DFT results

ScLa<sub>3</sub>O<sub>6</sub> (space group P3m1, no. 156) / DFT (PBEsol) / average volume per atom 14.7 Å³/atom
PdNbGe (space group P4/nmm, no. 129) / r2SCAN meta-GGA / average volume per atom 16.7 Å³/atom
NbZrC<sub>2</sub> (space group R-3m, no. 166) / PET-OMAD-S (machine-learned potential) / average volume per atom 11.8 Å³/atom
Sn<sub>2</sub>LaKO<sub>6</sub> (space group P4/mmm, no. 123), ε_[001] = +3%, uniaxial / DFT (PBEsol) / average volume per atom 13.6 Å³/atom
In3As2Sb (space group P3m1) / DFT (PBEsol) / average volume per atom 30.3 Å³/atom
Zr<sub>3</sub>SiO<sub>8</sub> (space group P2/m, no. 10) / SevenNet-l3i5 (machine-learned potential) / average volume per atom 12.0 Å³/atom
RuCo<sub>2</sub>Si<sub>6</sub> (space group P-3m1, no. 164) / DFT (PBEsol) / average volume per atom 13.3 Å³/atom
Mo<sub>2</sub>WN<sub>3</sub> (space group P6<sub>3</sub>/mmc, no. 194), (0001) in-plane biaxial strain of -2.4% / PET-OMat-S (machine-learned potential) / average volume per atom 9.8 Å³/atom
ZnSn<sub>4</sub>O<sub>5</sub> (space group R-3m, no. 166) / SevenNet-0 (machine-learned potential) / average volume per atom 15.1 Å³/atom
PbHf3Se8 (space group Cmmm), -0.75% uniaxial strain along [010] / SevenNet-l3i5 (machine-learned potential) / average volume per atom 28.1 Å³/atom
SnGeSi (space group P-3m1, no. 164), ε_[11-20] = -0.75%, uniaxial / PET-OMAD-S (machine-learned potential) / average volume per atom 25.3 Å³/atom
ordered GaTe<sub>0.25</sub>Se<sub>0.25</sub>S<sub>0.5</sub> (space group P3m1, no. 156) / PET-OMAD-S+D3(BJ) (machine-learned potential) / average volume per atom 22.6 Å³/atom